DFT results

According to r²SCAN, S2Sc4Si (space group Cmcm) has an unscreened Drude plasma energy of 2.40 eV, an unscreened plasma energy (minimum over polarisation directions) of 1.97 eV, an energy of the lowest-lying plasmon of 17.56 eV, a solar absorptance at zero transmittance of 52 %, a daylight transmittance of a 10 nm film of 36 % and a spectral extent of optical hyperbolicity of 0.00 eV.
At the r²SCAN level, As3Ni4PY2 (space group P-4m2) shows an unscreened Drude plasma energy of 3.95 eV, an unscreened plasma energy (minimum over polarisation directions) of 3.05 eV, an energy of the lowest-lying plasmon of 18.08 eV, a solar absorptance at zero transmittance of 44 %, a daylight transmittance of a 10 nm film of 26 % and a spectral extent of optical hyperbolicity of 0.00 eV.
According to r²SCAN+rVV10, BaAgZnSb2 (space group I-4m2) has an unscreened Drude plasma energy of 3.73 eV, an unscreened plasma energy (minimum over polarisation directions) of 3.11 eV, an energy of the lowest-lying plasmon of 11.27 eV, a solar absorptance at zero transmittance of 55 %, a daylight transmittance of a 10 nm film of 36 % and a spectral extent of optical hyperbolicity of 0.00 eV.
At the r²SCAN level, B4Ir4Mg (space group P42/nmc) shows an unscreened Drude plasma energy of 3.94 eV, an unscreened plasma energy (minimum over polarisation directions) of 3.30 eV, a solar absorptance at zero transmittance of 48 %, a daylight transmittance of a 10 nm film of 22 %, a spectral extent of optical hyperbolicity of 0.00 eV and an average interband ε₂ between 800 and 2500 nm of 23.
According to r²SCAN, B2Ir5SiZn2 (space group P4/mbm) has an unscreened Drude plasma energy of 3.79 eV, an unscreened plasma energy (minimum over polarisation directions) of 3.15 eV, an energy of the lowest-lying plasmon of 22.06 eV, a solar absorptance at zero transmittance of 50 %, a daylight transmittance of a 10 nm film of 25 % and a spectral extent of optical hyperbolicity of 0.00 eV.
According to r²SCAN, Ag3Au8In (space group P2/m) has an unscreened Drude plasma energy of 7.52 eV, an unscreened plasma energy (minimum over polarisation directions) of 7.08 eV, a negative of the ratio of the real to the imaginary part of the permittivity at 633 nm of 3.1, a solar absorptance at zero transmittance of 19 %, a daylight transmittance of a 10 nm film of 52 % and a spectral extent of optical hyperbolicity of 0.00 eV.
According to r²SCAN, IrNbSi (space group P21/m) has an unscreened Drude plasma energy of 1.95 eV, an unscreened plasma energy (minimum over polarisation directions) of 1.37 eV, an energy of the lowest-lying plasmon of 22.84 eV, a solar absorptance at zero transmittance of 45 %, a daylight transmittance of a 10 nm film of 16 % and a spectral extent of optical hyperbolicity of 0.00 eV.
At the r²SCAN level, In4MgPd15 (space group P4/mmm) shows an unscreened Drude plasma energy of 4.64 eV, an unscreened plasma energy (minimum over polarisation directions) of 4.07 eV, a negative of the ratio of the real to the imaginary part of the permittivity at 633 nm of 0.29, a solar absorptance at zero transmittance of 35 %, a daylight transmittance of a 10 nm film of 20 % and a spectral extent of optical hyperbolicity of 0.00 eV.
According to r²SCAN, Al5CuSc6 (space group Cmmm) has an unscreened Drude plasma energy of 3.14 eV, an unscreened plasma energy (minimum over polarisation directions) of 3.01 eV, an energy of the lowest-lying plasmon of 14.28 eV, a negative of the ratio of the real to the imaginary part of the permittivity at 633 nm of 0.01, a solar absorptance at zero transmittance of 46 % and a daylight transmittance of a 10 nm film of 21 %.
According to r²SCAN, ReRuTa3 (space group P4/mmm) has an unscreened Drude plasma energy of 4.20 eV, an unscreened plasma energy (minimum over polarisation directions) of 2.44 eV, an energy of the lowest-lying plasmon of 16.16 eV, a solar absorptance at zero transmittance of 41 %, a daylight transmittance of a 10 nm film of 17 % and a spectral extent of optical hyperbolicity of 0.00 eV.
According to r²SCAN, LaSi8Sr3 (space group P-4m2) has an unscreened Drude plasma energy of 3.28 eV, an unscreened plasma energy (minimum over polarisation directions) of 2.04 eV, an energy of the lowest-lying plasmon of 14.05 eV, a negative of the ratio of the real to the imaginary part of the permittivity at 633 nm of 0.09, a solar absorptance at zero transmittance of 44 % and a daylight transmittance of a 10 nm film of 34 %.
According to r²SCAN, FeHfPt2 (space group I4/mmm) has an unscreened Drude plasma energy of 5.04 eV, an unscreened plasma energy (minimum over polarisation directions) of 4.48 eV, an energy of the lowest-lying plasmon of 14.25 eV, a solar absorptance at zero transmittance of 46 %, a daylight transmittance of a 10 nm film of 19 % and a spectral extent of optical hyperbolicity of 0.00 eV.
According to r²SCAN, Mo5B2P (space group I4/mcm) has an unscreened Drude plasma energy of 5.00 eV, a negative of the ratio of the real to the imaginary part of the permittivity at 633 nm of 0.88, a solar absorptance at zero transmittance of 29 %, a daylight transmittance of a 10 nm film of 25 %, a spectral extent of optical hyperbolicity of 0.00 eV and an average interband ε₂ between 800 and 2500 nm of 75.
At the r²SCAN level, Ca2CuPt3Sb4 (space group P-4m2) shows an unscreened Drude plasma energy of 4.12 eV, an unscreened plasma energy (minimum over polarisation directions) of 3.52 eV, an energy of the lowest-lying plasmon of 14.23 eV, a negative of the ratio of the real to the imaginary part of the permittivity at 633 nm of 0.26, a solar absorptance at zero transmittance of 44 % and a daylight transmittance of a 10 nm film of 46 %.
At the r²SCAN level, AgSn2 (space group I4/mmm) shows an unscreened Drude plasma energy of 7.96 eV, an unscreened plasma energy (minimum over polarisation directions) of 6.57 eV, an energy of the lowest-lying plasmon of 12.77 eV, a negative of the ratio of the real to the imaginary part of the permittivity at 633 nm of 1.2, a solar absorptance at zero transmittance of 19 % and a daylight transmittance of a 10 nm film of 14 %.
According to r²SCAN, Hf4N2Si (space group Cmcm) has an unscreened Drude plasma energy of 2.89 eV, an unscreened plasma energy (minimum over polarisation directions) of 2.16 eV, an energy of the lowest-lying plasmon of 18.74 eV, a solar absorptance at zero transmittance of 46 %, a daylight transmittance of a 10 nm film of 27 % and a spectral extent of optical hyperbolicity of 0.00 eV.